β-cristobalite silica in I-42d was studied in DFT (r2SCAN) (remark: doubtful: it includes the strain energy of another functional's geometry), where its total-energy difference E − E_P3121 equals 5.06 meV atom⁻¹.